With r2SCAN, we obtain for an O atom (bonded to 1 Ga and 3 Zn; to 1 Ga and 2 Zn without the defect; 3.75 Å from the defect) at an O vacancy (charge +2; the missing O was bonded to 1 In, 1 Ga and 1 Zn; nearest metals Zn at 2.2 Å, Ga at 2.5 Å, In at 2.7 Å, Ga at 3.2 Å and In at 3.4 Å) in amorphous phase of InGaZnO4 (3 K/ps quench) (remark: not checked against measurements; a learned potential made the glass; without the cell's charged background, about 0.2 eV higher per unit of positive charge; with the core hole its sign may differ) an initial-state O 1s binding-energy shift (relative to its element's mean in the defect-free film) of 0.02 eV and an initial-state O 1s binding-energy shift (relative to the same atom without the defect) of 0.18 eV.